Within HSE, the (100) surface plane of RbCa₂Cl₅ in Immm (film 6.3 angstroms in thickness) is found to have a surface energy of 0.29 J/m².

The (0001) surface of AuCu2Sn4 in R-3m (8.9 Å film) was studied in r²SCAN, where its surface energy equals 0.69 J/m².

The (010) surface plane of Ca₆PdAu₅ in Cmmm (film 22.6 angstroms in thickness) was studied in HISS (remark: doubtful: it includes the strain energy of another functional's geometry), where its surface energy equals 0.63 J/m².

Within HSEsol, the (100) surface plane of Hf₂ZrNbN₄ in I4̄m2 (film 6.7 angstroms in thickness) (remark: doubtful: it includes the strain energy of another functional's geometry) is found to have a surface energy of 1.73 J/m².

The (110) surface plane of Zr₃Fe₂Ir in P4/mmm (film 9.0 angstroms in thickness) was studied in HSE (remark: doubtful: it includes the strain energy of another functional's geometry), where its surface energy equals 1.55 J/m².

Within SevenNet-0 (machine-learned potential), the (110) surface of NbVMn2 in P4/mmm (4.1 Å film) is found to have a surface energy of 2.53 J/m².

Within GGA-PBEsol, the (100) surface plane of SrCu₃Ge₂ in C2/m (film 7.1 angstroms in thickness) is found to have a surface energy of 1.09 J/m².

Within r²SCAN, the (110) surface of CuBiSF2 in Cmcm (11.0 Å film) is found to have a surface energy of 0.28 J/m².

The (100) surface of KNaMoO2F4 in P4/nmm (12.0 Å film) was studied in HISS (remark: doubtful: it includes the strain energy of another functional's geometry), where its surface energy equals 0.05 J/m².

The (110) surface plane of BeHgS₂ in I4̄2d (film 3.8 angstroms in thickness) was studied in HSE, where its surface energy equals 0.28 J/m².

Within HSE, the (112̄0) surface plane of Nb₂GaC MAX phase (film 6.2 angstroms in thickness) (remark: doubtful: it includes the strain energy of another functional's geometry) is found to have a surface energy of 2.63 J/m².

Within r²SCAN, the (0001) surface plane of Na₃ScBr₆ in P3̄1c (film 6.5 angstroms in thickness) (remark: doubtful: it includes the strain energy of another functional's geometry) is found to have a surface energy of 0.17 J/m².

The (001) surface plane of ZrCoGe in Pnma (film 3.6 angstroms in thickness) was studied in GGA-PBEsol, where its surface energy equals 2.34 J/m².

The (11-20) surface of Zr2Ni3Sn2 in R3m (6.5 Å film) was studied in PET-OMat-S (machine-learned potential), where its surface energy equals 1.50 J/m².

The (100) surface plane of MgHg₂Se₃ in Imm2 (film 4.3 angstroms in thickness) was studied in DFT-LDA (remark: doubtful: it includes the strain energy of another functional's geometry), where its surface energy equals 0.32 J/m².

Within MACE-MPA-0 (machine-learned potential), the (101) surface plane of W₅Mo in P4/mmm (film 12.0 angstroms in thickness) is found to have a surface energy of 3.74 J/m².

The (100) surface plane of InPS₂Se₂ in C2 (film 11.8 angstroms in thickness) was studied in GGA-PBEsol, where its surface energy equals 0.30 J/m².

Within r²SCAN, the (101) surface of Y3Ni2Zn in P4/mmm (6.5 Å film) is found to have a surface energy of 1.51 J/m².

The (110) surface plane of RbUAuSe₃ in Cmcm (film 11.9 angstroms in thickness) was studied in GGA-PBEsol, where its surface energy equals 0.53 J/m².

The (100) surface plane of TiTaSb in I4/mmm (film 4.0 angstroms in thickness) was studied in r2SCAN+SOC, where its surface energy equals 1.75 J/m².

Within GGA-PBEsol, the (010) surface plane of CdHg₄S₂Se₃ in Imm2 (film 8.5 angstroms in thickness) is found to have a surface energy of 0.23 J/m².

Within PET-OMAD-S (machine-learned potential), the (001) surface plane of YSc₂N₃ in P4/nmm (film 13.8 angstroms in thickness) is found to have a surface energy of 0.89 J/m².

Within GGA-PBEsol, the (110) surface plane of SrRhAuGa₂ in P4/nmm (film 8.7 angstroms in thickness) is found to have a surface energy of 1.15 J/m².

The (112̄0) surface plane of InMnGaF₆ in P312 (film 10.9 angstroms in thickness) was studied in r²SCAN, where its surface energy equals 0.39 J/m².